Compound, Space group, System, Theory, Remark, Result
B-Ta2O5, C2/c, Sb on Ta's site, HSE06 hybrid DFT, -, "E_ZPL (electron capture, initial charge +1) 4.13 eV; dFC (electron capture, initial charge state +1) 1.51 eV; mean phonon energy ħω for electron capture at q = +1 51 meV; lower bound on the electron–phonon coupling strength (Huang–Rhys S) for electron capture at defect charge +1 29.3; classical barrier height Eb for radiationless electron capture at defect charge +1 1.13 eV; free-to-bound emission peak (radiative electron capture, initial q = +1) 2.62 eV"
cobalt substituted for aluminum at the (112)[1-10] symmetrical tilt grain boundary in theta-CuAl2, -, 1 solute atom per 0.83 nm², RPBE, "not checked against measurements; a lower, rearranged form isn't counted; the fracture surfaces are metastable", "Rice-Wang ΔW_sep per solute, most favorable free-surface site on either side of the fracture (< 0 embrittling) -0.03 eV"